Calculated properties

Mo7Mn (Im-3m) (transition: Curie) was studied in PBE linear response, Monte Carlo, where its T$_C$ from linear-response J$_{ij}$ equals 339 K.